[Boltzmann equation in r2SCAN] Pd3SnO8 [Pm]: wave-like tunneling fraction of the lattice thermal conductivity at 300 K from the Boltzmann transport equation with r2SCAN = 0.69 %, κph anisotropy (most conductive over least conductive direction) at T = 300 K in r2SCAN = 3.7, smallest principal value of the lattice thermal conductivity tensor at 300 K calculated with the r²SCAN functional = 18.35 W/m·K, mode-averaged phonon linewidth normalized by frequency at 300 K with the r2SCAN meta-GGA = 0.4 %, average κL at 300 K (BTE, r2SCAN) = 37.11 W/m·K
[Boltzmann equation in r2SCAN] Mg2SnSiN4 [I-42m]: wave-like tunneling fraction of the lattice thermal conductivity at 300 K from the Boltzmann transport equation with r2SCAN = 0.31 %, κph anisotropy (most conductive over least conductive direction) at T = 300 K in r2SCAN = 1.3, smallest principal value of the lattice thermal conductivity tensor at 300 K calculated with the r²SCAN functional = 41.86 W/m·K, mode-averaged phonon linewidth normalized by frequency at 300 K with the r2SCAN meta-GGA = 0.3 %, average κL at 300 K (BTE, r2SCAN) = 49.34 W/m·K
[Boltzmann equation in r2SCAN] Pb2O3 [#14]: wave-like tunneling fraction of the lattice thermal conductivity at 300 K from the Boltzmann transport equation with r2SCAN = 19.19 %, κph anisotropy (most conductive over least conductive direction) at T = 300 K in r2SCAN = 1.2, smallest principal value of the lattice thermal conductivity tensor at 300 K calculated with the r²SCAN functional = 1.75 W/m·K, mode-averaged phonon linewidth normalized by frequency at 300 K with the r2SCAN meta-GGA = 3.6 %, average κL at 300 K (BTE, r2SCAN) = 1.99 W/m·K
[Boltzmann equation in r2SCAN] PdPo7O16 [#2]: wave-like tunneling fraction of the lattice thermal conductivity at 300 K from the Boltzmann transport equation with r2SCAN = 43.05 %, mode-averaged phonon linewidth normalized by frequency at 300 K with the r2SCAN meta-GGA = 4.1 %
[Boltzmann equation in r2SCAN] Zn2Ge2As3P [C2]: wave-like tunneling fraction of the lattice thermal conductivity at 300 K from the Boltzmann transport equation with r2SCAN = 0.47 %, max-to-min anisotropy ratio of the phonon thermal conductivity at 300 K from r²SCAN BTE calculations = 1.06, 300 K lattice thermal conductivity (LTC) in the lowest-κ direction from r2SCAN Boltzmann transport calculations = 18.52 W/m·K, r2SCAN BTE mode-averaged phonon linewidth normalized by frequency at 300 K = 0.76 %, average κL (r2SCAN, 300 K) = 19.2 W/m·K
[Boltzmann equation in r2SCAN] MgCo2O4 [#10]: wave-like tunneling fraction of the lattice thermal conductivity at 300 K from the Boltzmann transport equation with r2SCAN = 0.70 %, max-to-min anisotropy ratio of the phonon thermal conductivity at 300 K from r²SCAN BTE calculations = 3.74, 300 K lattice thermal conductivity (LTC) in the lowest-κ direction from r2SCAN Boltzmann transport calculations = 12.94 W/m·K, r2SCAN BTE mode-averaged phonon linewidth normalized by frequency at 300 K = 0.74 %, average κL at 300 K (BTE, r2SCAN) = 32.46 W/m·K
[Boltzmann equation in r2SCAN] Ti2SnO6 [#162]: wave-like tunneling fraction of the lattice thermal conductivity at 300 K from the Boltzmann transport equation with r2SCAN = 7.66 %, max-to-min anisotropy ratio of the phonon thermal conductivity at 300 K from r²SCAN BTE calculations = 1.04, 300 K lattice thermal conductivity (LTC) in the lowest-κ direction from r2SCAN Boltzmann transport calculations = 7.93 W/m·K, mode-averaged phonon linewidth normalized by frequency at 300 K with the r2SCAN meta-GGA = 5.5 %, average κL (r2SCAN, 300 K) = 8.17 W/m·K
[Boltzmann equation in r2SCAN] scheelite-type YAsO4: wave-like tunneling fraction of the lattice thermal conductivity at 300 K from the Boltzmann transport equation with r2SCAN = 2.60 %, max-to-min anisotropy ratio of the phonon thermal conductivity at 300 K from r²SCAN BTE calculations = 1.47, 300 K lattice thermal conductivity (LTC) in the lowest-κ direction from r2SCAN Boltzmann transport calculations = 8.85 W/m·K, r2SCAN BTE mode-averaged phonon linewidth normalized by frequency at 300 K = 1.06 %, average κL at 300 K (BTE, r2SCAN) = 11.65 W/m·K
[Boltzmann equation in r2SCAN] Cs2CuVTe3S [#2]: wave-like tunneling fraction of the lattice thermal conductivity at 300 K from the Boltzmann transport equation with r2SCAN = 48.84 %, max-to-min anisotropy ratio of the phonon thermal conductivity at 300 K from r²SCAN BTE calculations = 2.32, 300 K lattice thermal conductivity (LTC) in the lowest-κ direction from r2SCAN Boltzmann transport calculations = 0.16 W/m·K, r2SCAN BTE mode-averaged phonon linewidth normalized by frequency at 300 K = 6.55 %, average κL (r2SCAN, 300 K) = 0.24 W/m·K
[Boltzmann equation in r2SCAN] TmCoH3 [#63]: wave-like tunneling fraction of the lattice thermal conductivity at 300 K from the Boltzmann transport equation with r2SCAN = 1.00 %, κph anisotropy (most conductive over least conductive direction) at T = 300 K in r2SCAN = 1.6, mode-averaged phonon linewidth normalized by frequency at 300 K with the r2SCAN meta-GGA = 1.4 %
[Boltzmann equation in r2SCAN+rVV10] BaBe8As2P4 [#71]: wave-like tunneling fraction of the lattice thermal conductivity at 300 K from the Boltzmann transport equation with r2SCAN = 1.97 %, mode-averaged phonon linewidth normalized by frequency at 300 K in r2SCAN with van der Waals corrections = 1.2 %
[Boltzmann equation in r2SCAN+rVV10] Zn3Te2Se [#9]: wave-like tunneling fraction of the lattice thermal conductivity at 300 K from the Boltzmann transport equation with r2SCAN = 1.55 %, max-to-min anisotropy ratio of the phonon thermal conductivity at 300 K from r²SCAN BTE calculations = 1.14, 300 K lattice thermal conductivity (LTC) in the lowest-κ direction from r2SCAN Boltzmann transport calculations = 10.03 W/m·K, r2SCAN BTE mode-averaged phonon linewidth normalized by frequency at 300 K = 0.94 %, average κL at 300 K (BTE, r2SCAN) = 10.76 W/m·K